DFT results

LiGdS2 [R-3m], 155Gd Mössbauer spectrum | r2SCAN | isomer shift δ at the Gd site referred to a source embedded in SmPd₃ 0.49 mm/s | quadrupole coupling eQV_zz at the Gd site 1.20 mm/s | main component Vzz of the EFG tensor at Gd 2.73 ×10²¹ V/m² | ηQ(Gd) 0.02
NaAuH₂ [R-3m] | r2SCAN | DOS effective mass md* of the conduction band 1.4 mₑ | NC (300 K) 4e+19 cm⁻³ | E_CB2 − E_CB1 3.59 eV | hole effective mass mp* 1.0 mₑ | density of states effective mass of holes 12 mₑ | Nv at 300 K 1e+21 cm⁻³
Ba₂Ag₂Ga₃ [C2/m] | r2SCAN | stiffness matrix element C44 12.6 GPa | stiffness matrix element C55 15.7 GPa | stiffness matrix element C66 26.4 GPa | stiffness matrix element C15 1.4 GPa | stiffness matrix element C25 -8.3 GPa | stiffness matrix element C35 -10.2 GPa
C₆H₁₂N₂O₆P₂Zn₂ [P2₁/c] | r2SCAN+rVV10 | DOS effective mass md* of the conduction band 3.8 mₑ | NC (300 K) 1.9e+20 cm⁻³ | E_CB2 − E_CB1 0.00 eV | hole effective mass mp* 15 mₑ | density of states effective mass of holes 24 mₑ | Nv at 300 K 2.9e+21 cm⁻³